Calculated properties

α-cristobalite SiO2(101) slab bearing 4.9 single silanols (≡Si-OH) per square nanometer of surface, band of the bend of OH bonded to Si (3 modes per cell) at the reacting site after the step O-H* + Mo(NMe2)4 → O-Mo(NMe2)3* + HNMe2, 1.6 nm² surface cell by rev-vdW-DF2 (remark: such values missed their lab check in r2SCAN+rVV10; the product may have lower forms) → intensity-weighted harmonic frequency ΣI_iω_i/ΣI_i 1005 cm-1